Calculated properties

| crystal | symmetry | system | method | lowest optical phonon at the zone centre (negative if imaginary) [cm⁻¹] |
|---|---|---|---|---|
| Eu2OSe | R-3m | - | SevenNet-0 (machine-learned potential) | 62.56 |
| BiSbTe3 | R3m | - | PET-OMat-S+D3(BJ) (machine-learned potential) | 43.38 |
| Ba4NaSb3O | I4/mcm | - | MACE-MPA-0+D3(BJ) (machine-learned potential) | 30.10 |
| ScIrSi3 | I4mm | - | SevenNet-0 (machine-learned potential) | 78.90 |
| LaSi2TaO8 | I-4m2 | at p = 2.5 GPa | SevenNet-0+D3(BJ) (machine-learned potential) | 70.79 |
| InCu2AlO4 | P-3m1 | (0001) biaxial strain, ε = -2.4% | DFT-PBEsol | 48.57 |
| In5As4Sb | R3m | - | MACE-MPA-0+D3(BJ) (machine-learned potential) | 24.92 |
| hexagonal close-packed rhenium | - | (0001) biaxial strain, ε = -0.75% | EAM (force field) | 124.7 |
| elemental tin | P6_3/mmc | - | PET-OMat-S (machine-learned potential) | 22.56 |
| GaBAsSb | R3m | - | PET-OMat-S (machine-learned potential) | 66.66 |
| CoPt2Ni | Pmmm | - | SevenNet-l3i5 (machine-learned potential) | 80.09 |
| BiHgCa | F-43m | - | PBE+D3 | 78.96 |